Computed values

Task: estimate the HSE06 result for an O vacancy with added H and F near the a-HfO$_{2}$/a-InGa$_{3}$Zn$_{2}$O$_{8}$ interface (d$_{int}$ = 0.7 Å (in a-InGa$_{3}$Zn$_{2}$O$_{8}$, from interface #1)) (remark: one site in one model; the passivant doesn't stay bonded at the defect; this method missed its lab check).
Answer: isotropic Ga-69 hyperfine coupling of the atom with the most spin (charge state +1) 1223.8 MHz